potassium chlorite (KClO2) (space group Cmcm) by r2SCAN+rVV10 => magnetic moment per atom 0.00 μB/atom